Fe2PtPd (P4/mmm), +2.4% biaxial strain in the (001) plane, other dimensions held
functional: vdW-DF
calculated bandgap energy: 0.00 eV

chalcopyrite AgAlTe2
functional: PBEsol
remark: doubtful
static k value: 10.9

Ir5Ni (P-6m2), at the lattice parameters of NiCu5
functional: r2SCAN
ρ_0λ along c: 4.226 10⁻¹⁶ Ω m²

Ga2MgSrZn (I-4m2), +1.5% equibiaxial strain in (110), other strain components zero
functional: HISS
calculated bandgap energy: 0.00 eV